Calculated properties

With r2SCAN, we obtain for scheelite-type MoBaO4 an average QTAIM charge of Ba of 1.69 e, an average QTAIM charge of Mo of 2.72 e and an average QTAIM charge of O of -1.10 e.
Calculations on AgCs5O [C2/c] with r2SCAN yield an average QTAIM charge of Cs of 0.49 e, an average QTAIM charge of Ag of -0.96 e and an average QTAIM charge of O of -1.47 e.
Calculations on Al2Mo3O12 [Pbcn] with r2SCAN yield an average QTAIM charge of Al of 2.62 e, an average QTAIM charge of Mo of 2.80 e and an average QTAIM charge of O of -1.14 e.
Calculations on GaIn3Tl2I6 [C2/m] with r2SCAN+rVV10 yield an average QTAIM charge of Tl of 0.57 e, an average QTAIM charge of In of 0.63 e, an average QTAIM charge of Ga of 0.56 e and an average QTAIM charge of I of -0.60 e.
With r2SCAN+rVV10, we obtain for AgScTe2 [P-4m2] an average QTAIM charge of Ag of -0.09 e, an average QTAIM charge of Sc of 1.66 e and an average QTAIM charge of Te of -0.78 e.
With r2SCAN+rVV10, we obtain for PdK2As2Se6 [P-3] an average QTAIM charge of K of 0.81 e, an average QTAIM charge of Pd of 0.37 e, an average QTAIM charge of As of 0.51 e and an average QTAIM charge of Se of -0.50 e.
With r2SCAN, we obtain for SrAgRhF6 [P312] an average QTAIM charge of Ag of 0.78 e, an average QTAIM charge of Sr of 1.76 e, an average QTAIM charge of Rh of 1.68 e and an average QTAIM charge of F of -0.70 e.
With r2SCAN+rVV10, we obtain for PaRbOSe2 [P21/m] an average QTAIM charge of Rb of 0.85 e, an average QTAIM charge of Pa of 2.43 e, an average QTAIM charge of O of -1.11 e and an average QTAIM charge of Se of -1.08 e.
Calculations on AlRhRuMn [F-43m] with r2SCAN yield an average QTAIM charge of Mn of 0.80 e, an average QTAIM charge of Ru of -1.33 e, an average QTAIM charge of Rh of -1.43 e and an average QTAIM charge of Al of 1.96 e.
With r2SCAN, we obtain for MgRhCu [Imma] an average QTAIM charge of Mg of 1.60 e, an average QTAIM charge of Rh of -1.30 e and an average QTAIM charge of Cu of -0.30 e.
Calculations on ZnBa2Ge [P21/m] with r2SCAN yield an average QTAIM charge of Ba of 1.14 e, an average QTAIM charge of Zn of -0.68 e and an average QTAIM charge of Ge of -1.59 e.
Calculations on Eu5Si3 [I4/mcm] with r2SCAN yield an average QTAIM charge of Eu of 1.10 e and an average QTAIM charge of Si of -1.84 e.
With r2SCAN, we obtain for MnTl2K2O6 [C2/m] an average QTAIM charge of K of 0.85 e, an average QTAIM charge of Tl of 1.52 e, an average QTAIM charge of Mn of 1.98 e and an average QTAIM charge of O of -1.12 e.
With r2SCAN, we obtain for Cs2RbScF6 [Fm-3m] an average QTAIM charge of Cs of 0.93 e, an average QTAIM charge of Rb of 0.90 e, an average QTAIM charge of Sc of 2.23 e and an average QTAIM charge of F of -0.83 e.
Calculations on AuSeO4 [P-1] with r2SCAN+rVV10 yield an average QTAIM charge of Au of 0.99 e, an average QTAIM charge of Se of 2.86 e and an average QTAIM charge of O of -0.96 e.
With r2SCAN, we obtain for ZnCuY2 [Fm-3m] an average QTAIM charge of Y of 1.50 e, an average QTAIM charge of Cu of -1.52 e and an average QTAIM charge of Zn of -1.49 e.
With r2SCAN, we obtain for Cu4P [I-42m] an average QTAIM charge of Cu of 0.17 e and an average QTAIM charge of P of -0.67 e.
With r2SCAN, we obtain for Os4Sr11O24 [I41/a] an average QTAIM charge of Sr of 1.63 e, an average QTAIM charge of Os of 2.64 e and an average QTAIM charge of O of -1.19 e.
With r2SCAN, we obtain for Zn4RuHf5 [P4/mmm] an average QTAIM charge of Hf of 1.20 e, an average QTAIM charge of Ru of -1.75 e and an average QTAIM charge of Zn of -1.07 e.
Calculations on AuPdRhV [P4mm] with r2SCAN yield an average QTAIM charge of V of 1.18 e, an average QTAIM charge of Rh of -0.55 e, an average QTAIM charge of Pd of -0.45 e and an average QTAIM charge of Au of -0.18 e.
With r2SCAN+rVV10, we obtain for TiCa2Na4As4 [Cc] an average QTAIM charge of Na of 0.81 e, an average QTAIM charge of Ca of 1.42 e, an average QTAIM charge of Ti of 1.43 e and an average QTAIM charge of As of -1.88 e.
Calculations on BiGaSr4 [C2/c] with r2SCAN yield an average QTAIM charge of Sr of 1.14 e, an average QTAIM charge of Ga of -2.34 e and an average QTAIM charge of Bi of -2.22 e.
Calculations on C10H18O4 [P-1] with r2SCAN+rVV10 yield an average QTAIM charge of C of 0.43 e, an average QTAIM charge of H of 0.02 e and an average QTAIM charge of O of -1.18 e.
With r2SCAN, we obtain for LiBF4 [P3121] an average QTAIM charge of Li of 0.92 e, an average QTAIM charge of B of 2.52 e and an average QTAIM charge of F of -0.86 e.